PET-OMat-S (machine-learned potential) gives TaCuSi2 (space group P4/nmm) a volume of 14.3 Å³/atom. DFT-PBEsol gives CaWO4 (space group I41/a) (-1.5% uniaxial strain along [001]) an energy relative to the unstrained cell of 1.013 meV/atom and a uniaxial stress, positive in tension of -1.708 GPa. LAK predicts that AlSiO3 (space group P-31m) (remark: doubtful: it includes the strain energy of another functional's geometry) has a formation energy of -2.97 eV/atom. vdW-DF-cx predicts that Li2ZnBrCl3 (space group Cm) has an electron effective mass of 0.42 m_e. vdW-DF-C09 predicts that BaZn2SiGe (space group Imm2) has a density of states within about 0.2 eV of the Fermi level of 0.262 states/eV per atom. DFT-HSE06 predicts that BaLa2InN (space group P4/mmm) has a formation energy of -0.73 eV/atom. SevenNet-l3i5 (machine-learned potential) gives Ba3Y4O9 (space group R3) a formation energy of -3.17 eV/atom. TASK gives CsSnF2Br (space group Cm) (-1.5% uniaxial strain along [010]) a calculated smallest direct gap of 4.194 eV. DFT-PBEsol gives VMn2Al (space group Fm-3m) (remark: doubtful; without LO-TO splitting) a highest zone-center phonon of 384 cm-1. r2SCAN+SOC predicts that Cd3Sn3BiAs2Sb3 (space group Cm) (remark: doubtful: it includes the strain energy of another functional's geometry) has an energy of mixing from CdSnAsSb and CdSnBiSb in the R3m structure of 0.744 meV/atom. PET-OMat-S (machine-learned potential) gives InZr2N3 (space group C2/m) a volume of 12.5 Å³/atom. DFT-PBEsol predicts that InAl4P5 (space group Imm2) (remark: without LO-TO splitting) has a highest zone-center phonon of 446 cm-1.